We ran DFT-PBEsol on the (11-20) surface of CuYP in P-6m2 (film 7.8 angstroms in thickness) and found that its work function Φ is 3.88 eV.
We ran DFT-PBEsol on the (11-20) surface of LaPdAuIn in R3m (9.4 Å film) and found that its work function Φ is 3.72 eV.
We ran r2SCAN+D3(BJ) on the (100) surface of AlSc2N3 in P2_1/m (film 5.3 angstroms in thickness) and found that its work function Φ is 3.30 eV.
When a (001) film of CmAs (about 12 Å thick) is calculated with DFT-PBEsol, the work function Φ is 3.84 eV.
When the (101) surface of W4VNb5 in P4/mmm (film 9.4 angstroms in thickness) is calculated with DFT-PBEsol, the work function Φ is 3.93 eV.
When the (101) surface of NbCrN in P4/nmm (8.3 Å film) is calculated with HISS, the work function Φ is 4.21 eV.
When a sheet of HfTiV2Se8 in C2/m (2 layers) is calculated with vdW-DF-cx, the work function Φ is 5.57 eV.
We ran TM on a (001) thin film of RuLa5Te4 (≈10-Å-thick layer with the outermost Ru substituted by Ir, indices in the ordered crystal's lattice basis) and found that its work function Φ is 3.17 eV.
We ran BEEF-vdW on the (10-10) surface of YbPdPb in P-62m (20.3 Å film) and found that its work function Φ is 3.57 eV.
We ran rVV10+SOC on a (111) thin film of V (thickness of about 8 Å, with substitution of the outermost V by W) and found that its work function Φ is 4.44 eV.
When the (11-20) surface of ordered Zr0.5Ti0.5NbN2 in P3m1 (film 6.0 angstroms in thickness) is calculated with DFT-HSE06, the work function Φ is 3.68 eV.
We ran r2SCAN+D3(BJ)-ATM on a two-dimensional (2D) nanosheet of TaZr3Se8 in C2/m (1 layer thick) and found that its work function Φ is 5.13 eV.
When the (110) surface of HfY4N5 in I4/m (film 21.3 angstroms in thickness) is calculated with r2SCAN+SOC, the work function Φ is 1.83 eV.
We ran DFT-HSE06 on the (010) surface of AlAu2 in Cmc2_1 (film 17.7 angstroms in thickness) and found that its work function Φ is 4.73 eV.
When the (101) surface of Ti2Ge in I4/mcm (7.8 Å film) is calculated with DFT-PBEsol, the work function Φ is 3.74 eV.
When the (100) surface of CaCo2B2N in I4/mmm (5.1 Å film) is calculated with r2SCAN+rVV10, the work function Φ is 3.96 eV.